Relaxed structures from a DFT study of an O vacancy holding one H in amorphous Sn-Zn oxide (Sn:Zn = 2:1)

They can include metastable forms and reference structures, such as a clean host or a free molecule. Learned potentials proposed many of the starting structures, and made any amorphous part.

A periodic cell (HO94Sn38Zn19, charge +1), relaxed in HSE06:
152
Lattice="12.3773 0 0 0 12.3773 0 0 0 12.3773" pbc="T T T"
Sn 7.548 9.528 0.123
Sn 8.85 0.341 0.349
Sn 1.105 2.111 0.703
O 5.578 9.365 0.668
O 1.281 0.103 0.784
O 0.457 4.053 0.84
O 8.056 4.767 0.754
O 2.971 4.85 0.785
O 10.704 5.624 0.855
Zn 12.17 6.909 0.983
O 10.519 8.237 0.966
O 7.392 11.476 0.996
O 8.824 2.27 1.088
Sn 10.619 3.587 1.067
Sn 9.028 6.621 1.074
Sn 1.129 10.471 1.089
O 1.014 8.489 1.287
O 5.261 3.547 1.465
O 3.451 7.504 1.538
O 3.868 0.178 1.559
Sn 4.582 5.811 1.646
O 10.033 11.761 1.627
O 11.671 1.896 1.675
O 8.319 9.262 1.948
Zn 4.138 2.07 2.126
Zn 7.049 4.06 2.21
O 2.22 2.517 2.315
O 5.982 6.982 2.396
Zn 4.958 8.778 2.409
Sn 1.861 4.452 2.497
Sn 10.302 9.529 2.542
O 12.039 10.628 2.581
Sn 11.45 0.237 2.747
O 1.097 6.284 2.7
O 2.423 10.195 2.652
O 10.336 4.068 3.001
O 8.788 6.655 3.034
Sn 2.087 8.114 2.995
Sn 7.327 10.747 3.028
O 5.32 10.561 3.258
O 3.733 4.92 3.379
Sn 3.675 11.663 3.365
O 7.397 0.214 3.682
O 4.49 1.134 3.803
O 11.042 8.16 3.761
O 6.956 4.774 3.946
O 0.6 0.46 3.973
O 10.115 1.013 3.992
O 9.247 10.454 4.023
Sn 7.013 6.805 4.07
O 3.822 8.204 4.056
O 0.834 4.028 4.192
Zn 10.17 5.907 4.182
O 7.083 8.9 4.23
Sn 10.069 2.901 4.538
Sn 6.205 1.342 4.706
Zn 0.974 5.886 4.9
O 1.349 7.927 4.889
O 8.087 2.4 5.061
O 2.763 11.453 5.16
Zn 9.587 11.935 5.276
Sn 4.261 4.557 5.398
O 11.572 6.201 5.536
O 5.368 6.32 5.488
O 9.558 4.525 5.592
Sn 11.731 8.222 5.632
O 3.156 2.854 5.716
O 5.674 3.103 5.673
Sn 0.768 11.843 5.677
Sn 1.154 2.919 5.773
Zn 7.574 4.284 5.785
O 2.72 5.793 5.809
H 8.221 1.9 5.925
O 7.878 6.997 5.891
Sn 3.438 7.637 5.89
Sn 8.18 9.208 5.87
O 11.459 2.685 5.984
O 0.016 10.035 6.126
O 8.104 11.168 6.292
O 5.593 0.481 6.355
O 11.186 12.319 6.354
O 9.945 8.645 6.504
O 1.238 1.188 6.648
Zn 11.17 4.819 7.008
O 6.512 8.893 7.02
Zn 3.47 11.004 6.99
O 2.902 9.12 7.081
O 0.903 4.266 7.208
Sn 4.401 2.058 7.313
Sn 6.381 6.765 7.338
Sn 7.478 0.436 7.473
Sn 10.877 1.444 7.625
O 7.207 4.918 7.617
O 4.315 4.23 7.669
O 4.402 7.126 7.696
O 12.187 7.966 7.707
O 1.433 11.353 7.704
O 3.687 0.27 7.981
Sn 0.316 9.817 8.254
Zn 10 7.953 8.432
O 9.381 0.405 8.473
O 10.385 3.22 8.45
O 10.546 6.001 8.497
Sn 1.847 0.752 8.611
O 6.031 1.902 8.568
Sn 2.392 4.521 8.613
O 2.727 2.518 8.652
Zn 9.092 4.785 8.839
O 1.994 6.521 8.79
O 8.738 9.485 8.78
Sn 6.686 9.496 8.903
O 12.252 1.146 9.028
Zn 6.283 3.792 9.013
Sn 3.232 8.232 8.972
O 7.144 11.597 9.072
O 6.765 7.373 9.226
O 4.621 9.775 9.161
O 11.394 10.885 9.385
Sn 0.072 6.729 9.573
O 1.496 9.015 9.604
Sn 9.331 11.192 9.687
O 0.432 4.683 9.87
O 11.059 8.009 10.142
Zn 11.506 3.208 10.152
O 7.751 4.634 10.221
Zn 6.091 0.789 10.307
O 3.103 4.56 10.508
O 1.793 12.33 10.456
O 6.558 9.722 10.827
O 3.788 8.054 10.924
Sn 12.136 12.321 10.854
O 5.898 2.99 11.003
Zn 6.736 6.389 10.961
O 10.15 0.182 11.118
O 4.782 11.958 11.111
O 7.747 1.26 11.282
Sn 4.61 9.877 11.326
O 0.05 1.889 11.426
O 10.065 3.489 11.507
O 9.152 10.235 11.484
Zn 1.453 4.918 11.602
O 0.819 6.76 11.592
Zn 10.877 9.206 11.594
Sn 8.008 3.25 11.684
Sn 4.342 3.806 11.866
O 12.191 10.62 11.977
Sn 3.137 0.079 12.065
O 3.037 2.131 12.103
O 5.322 5.623 12.137
O 7.903 7.512 12.129
Zn 2.395 7.735 12.19
O 2.838 10.424 12.231

A periodic cell (HO94Sn38Zn19, charge +1), relaxed in r2SCAN:
152
Lattice="12.3773 0 0 0 12.3773 0 0 0 12.3773" pbc="T T T"
Sn 7.494 9.554 0.212
Sn 8.896 0.16 0.291
Sn 1.115 2.179 0.718
O 2.95 4.897 0.719
O 5.499 9.416 0.71
O 1.267 0.162 0.813
O 9.165 2.193 0.82
O 0.416 4.112 0.755
O 8.08 4.589 0.891
O 10.624 5.721 0.917
Zn 12.101 7 0.868
O 10.517 8.341 0.926
Sn 10.66 3.661 0.998
Sn 8.831 6.524 1.113
Sn 1.111 10.527 1.074
O 0.987 8.56 1.22
O 7.377 11.448 1.183
O 3.853 0.263 1.536
O 5.246 3.613 1.456
Sn 4.617 5.819 1.64
O 3.396 7.492 1.563
O 10.102 11.701 1.64
O 11.734 1.989 1.772
O 8.307 9.184 2.022
Zn 4.114 2.162 2.127
O 2.213 2.635 2.337
Zn 7.086 3.916 2.419
O 5.983 7.09 2.371
Zn 4.811 8.806 2.413
Sn 1.796 4.598 2.461
O 0.908 6.369 2.482
Sn 10.322 9.541 2.544
O 2.409 10.225 2.629
O 12.086 10.655 2.698
Sn 11.505 0.284 2.751
O 10.404 4.147 3.011
Sn 1.954 8.08 3.007
O 8.708 6.528 3.092
Sn 7.286 10.644 3.114
O 3.667 5.047 3.334
O 5.273 10.568 3.28
Sn 3.66 11.704 3.327
O 4.621 1.14 3.735
O 7.83 2.622 3.724
O 11.037 8.045 3.712
Zn 10.528 6.031 3.756
O 0.639 0.619 4.023
O 10.086 0.943 3.98
O 3.687 8.294 4.049
O 6.505 4.899 4.059
Sn 6.942 6.871 4.113
O 7.593 12.306 4.073
O 0.821 4.209 4.166
O 9.313 10.278 4.17
O 7.01 8.941 4.33
Sn 9.835 2.854 4.375
Sn 6.397 1.423 4.472
O 1.222 7.775 4.919
O 2.753 11.509 5.134
Zn 9.556 11.897 5.249
Sn 4.312 4.598 5.279
Sn 1.148 2.833 5.532
O 3.183 2.824 5.51
Zn 0.882 5.702 5.508
O 5.288 6.547 5.518
O 11.324 6.077 5.58
Sn 11.678 8.148 5.637
O 5.732 3.039 5.674
Sn 0.753 11.847 5.662
O 11.44 2.697 5.755
Zn 7.344 4.277 5.806
O 2.774 5.819 5.802
O 9.171 3.885 5.91
O 7.874 7.008 5.937
Sn 3.473 7.651 5.898
Sn 8.208 9.202 5.923
O 0 10.015 6.075
O 5.893 0.532 6.208
O 11.169 12.299 6.357
O 8.223 11.164 6.503
O 9.961 8.654 6.61
O 1.177 1.224 6.651
Zn 3.454 10.987 6.935
O 1.004 4.228 7.031
Zn 10.681 4.761 7.005
O 6.513 8.964 7.058
O 2.886 9.145 7.066
Sn 4.462 2.169 7.214
Sn 6.346 6.785 7.387
Sn 7.309 0.296 7.544
Sn 10.958 1.566 7.473
O 4.241 4.255 7.454
O 6.96 4.917 7.606
O 12.218 7.939 7.665
O 1.458 11.362 7.68
O 3.765 0.321 7.766
O 4.391 7.155 7.782
O 9.204 0.647 8.209
Sn 0.277 9.831 8.194
O 10.582 3.295 8.406
Sn 1.915 0.788 8.543
O 6.17 1.836 8.457
Sn 2.413 4.541 8.508
Zn 9.959 7.983 8.517
O 10.589 6.05 8.613
O 2.841 2.523 8.669
O 1.992 6.561 8.705
O 8.743 9.518 8.893
O 12.275 1.189 8.98
Sn 3.204 8.266 8.986
Sn 6.675 9.478 8.971
Zn 6.854 3.688 9.072
O 4.602 9.825 9.178
O 7.154 11.594 9.196
O 6.794 7.431 9.253
O 11.339 10.962 9.28
Sn 0.107 6.793 9.536
O 1.435 9.038 9.589
Sn 9.295 11.324 9.598
H 8.27 2.696 9.765
O 0.54 4.684 9.793
Zn 9.598 4.943 9.762
Zn 11.717 3.148 10.065
O 11.086 8.129 10.135
Zn 6.019 0.923 10.399
O 3.183 4.65 10.408
O 1.807 12.37 10.398
O 7.82 4.934 10.466
Sn 12.132 12.371 10.761
O 10.113 0.328 10.908
O 5.904 2.982 10.896
O 3.743 8.088 10.946
O 6.53 9.721 10.892
Zn 6.682 6.465 10.959
O 4.742 12.008 11.063
O 10.188 3.774 11.338
Sn 4.568 9.92 11.342
O 0.008 1.894 11.458
Zn 1.531 4.964 11.533
O 0.804 6.779 11.54
O 7.544 1.097 11.559
Sn 8.095 3.138 11.582
Zn 10.806 9.305 11.595
O 9.069 10.494 11.579
Sn 4.375 3.863 11.796
Sn 3.112 0.147 12.042
O 12.13 10.726 11.959
O 3.008 2.2 12.062
O 5.328 5.681 12.124
O 7.876 7.565 12.144
Zn 2.38 7.724 12.232
O 2.796 10.496 12.203

A periodic cell (HO94Sn38Zn19, charge +1), relaxed in HSE06:
152
Lattice="12.3773 0 0 0 12.3773 0 0 0 12.3773" pbc="T T T"
Sn 7.497 9.556 0.209
Sn 8.891 0.161 0.273
Sn 1.11 2.161 0.719
O 2.948 4.881 0.741
O 5.507 9.414 0.693
O 1.275 0.152 0.785
O 9.173 2.199 0.801
O 0.413 4.088 0.766
O 8.071 4.588 0.887
O 10.622 5.705 0.944
Zn 12.106 6.992 0.872
O 10.514 8.332 0.927
Sn 10.669 3.648 1.008
Sn 8.836 6.502 1.109
Sn 1.11 10.523 1.067
O 0.997 8.559 1.225
O 7.382 11.444 1.167
O 3.834 0.251 1.538
O 5.233 3.614 1.468
O 3.395 7.478 1.573
O 10.074 11.72 1.627
Sn 4.605 5.805 1.659
O 11.726 1.963 1.752
O 8.304 9.203 2.015
Zn 4.096 2.15 2.134
O 2.194 2.628 2.333
Zn 7.089 3.913 2.43
O 5.959 7.072 2.395
Zn 4.814 8.793 2.397
Sn 1.8 4.582 2.473
O 0.935 6.356 2.48
Sn 10.31 9.524 2.54
O 2.398 10.222 2.622
O 12.049 10.644 2.634
Sn 11.464 0.271 2.738
O 10.393 4.124 3.019
Sn 1.956 8.077 3.003
O 8.702 6.547 3.074
Sn 7.288 10.651 3.1
O 3.671 5.022 3.349
O 5.277 10.557 3.26
Sn 3.665 11.686 3.31
O 4.63 1.117 3.73
O 11.014 8.053 3.721
O 7.82 2.613 3.752
Zn 10.505 6.031 3.769
O 0.598 0.54 3.982
O 10.079 0.952 3.987
O 6.552 4.913 4.06
Sn 6.947 6.873 4.112
O 3.672 8.295 4.053
O 9.308 10.29 4.146
O 7.563 12.302 4.061
O 0.842 4.207 4.186
O 7.025 8.943 4.325
Sn 9.832 2.849 4.391
Sn 6.387 1.423 4.478
O 1.192 7.79 4.891
O 2.741 11.52 5.1
Zn 9.555 11.89 5.25
Sn 4.284 4.604 5.305
O 3.168 2.845 5.537
Zn 0.881 5.745 5.476
O 5.287 6.528 5.519
Sn 1.145 2.886 5.6
O 11.318 6.094 5.583
Sn 11.668 8.164 5.63
Sn 0.741 11.855 5.645
O 5.696 3.057 5.667
O 11.444 2.694 5.769
Zn 7.341 4.28 5.808
O 2.773 5.852 5.798
O 9.172 3.871 5.918
O 7.853 7.017 5.937
Sn 3.509 7.657 5.896
Sn 8.196 9.212 5.921
O 12.376 10.025 6.072
O 5.931 0.572 6.225
O 11.17 12.311 6.352
O 8.204 11.167 6.494
O 1.178 1.227 6.626
O 9.946 8.655 6.584
Zn 3.445 11.01 6.885
Zn 10.688 4.757 7.018
O 2.927 9.149 7.048
O 1.007 4.278 7.055
O 6.531 8.962 7.073
Sn 4.459 2.192 7.224
Sn 6.349 6.788 7.389
Sn 10.961 1.556 7.479
O 4.215 4.264 7.47
Sn 7.314 0.293 7.565
O 6.938 4.921 7.608
O 3.757 0.347 7.732
O 12.203 7.96 7.663
O 1.46 11.371 7.65
O 4.402 7.17 7.776
O 9.207 0.633 8.2
Sn 0.288 9.843 8.176
O 10.598 3.272 8.409
Sn 1.915 0.784 8.523
O 6.16 1.836 8.469
Sn 2.407 4.548 8.54
Zn 10.001 7.994 8.503
O 2.812 2.527 8.643
O 10.613 6.045 8.63
O 2.003 6.57 8.732
O 8.758 9.517 8.893
O 12.284 1.167 8.964
Sn 3.22 8.284 8.974
Sn 6.695 9.466 8.981
Zn 6.845 3.697 9.089
O 4.63 9.815 9.186
O 7.179 11.578 9.195
O 6.788 7.426 9.252
O 11.349 10.956 9.267
Sn 0.12 6.793 9.54
O 1.461 9.065 9.546
Sn 9.307 11.313 9.595
H 8.29 2.7 9.791
O 0.548 4.692 9.798
Zn 9.609 4.963 9.792
Zn 11.72 3.148 10.072
O 11.114 8.121 10.139
O 1.815 0.002 10.379
Zn 6.013 0.942 10.424
O 3.178 4.614 10.429
O 7.824 4.935 10.478
Sn 12.145 12.364 10.748
O 10.124 0.3 10.902
O 5.905 2.995 10.925
O 3.736 8.11 10.933
O 6.538 9.713 10.893
Zn 6.679 6.463 10.977
O 4.736 12.008 11.069
Sn 4.577 9.924 11.336
O 0.023 1.878 11.448
O 10.2 3.786 11.357
Zn 1.53 4.96 11.548
O 0.812 6.777 11.539
O 7.552 1.112 11.563
Sn 8.109 3.146 11.589
Zn 10.814 9.305 11.598
O 9.066 10.489 11.571
Sn 4.375 3.859 11.823
O 12.148 10.729 11.941
Sn 3.106 0.139 12.04
O 3.013 2.187 12.083
O 5.307 5.678 12.144
O 7.874 7.559 12.172
Zn 2.39 7.728 12.232
O 2.803 10.495 12.199
